Computed values

The reaction Si-O + NH3 → Si-NH2 + H-O of one molecule with one Si-O bond in amorphous SiO2 of ordinary density, built by bond switching (lowest found in a search over such bonds) was studied in PBE0-D3(BJ) on r2SCAN+rVV10 geometries (remark: the same calculation in r2SCAN+rVV10 missed its lab check on reaction energies; the glass is a bond-switching model), where its reaction energy relative to the gas-phase molecule and the pristine glass (negative = exothermic) equals -0.46 eV.
Within HSE06 on r2SCAN geometries, an O atom (bonded to 3 In and 1 Zn at 2.08 to 2.24 Å) in amorphous InGaZnO4 (cooled at 270 K/ps) (defect-free, quenched sample 2) (remark: such values missed their lab check; a learned potential made the glass) is found to have an electric quadrupole coupling constant C_Q of the O-17 nucleus of 4.09 MHz.
Within ωB97M-V//ωB97X-D3(BJ), the insertion VOCl$_3$(g) + SiH$_2$(g) → VO(SiH$_2$Cl)Cl$_2$(g) (remark: this method missed its lab check on activation energies) is found to have a ΔH‡(298 K) relative to separated reactants on the singlet surface of -24.9 kJ mol⁻¹.
Within RPBE//r2SCAN+rVV10, the reaction MeSO3H → O3SMe* + H* (by O-H scission; MeSO3H = methanesulfonic acid) on Mo (110), bare (supercell area of 1.12 nm²) (remark: not checked against measurements) is found to have a reaction energy from the separated reactants to the adsorbed products, with the surface annealed of -2.00 eV.